DFT results

Compound, Symmetry, Case, Functional, Remark, Lowest optical phonon at the zone centre (negative if imaginary) [cm⁻¹]
MnMgO2, #166, -, MACE-MPA-0 (machine-learned potential), not the ground state, 164.8
AlInN2, #156, at 1.5 GPa, DFT (PBEsol), -, 141.5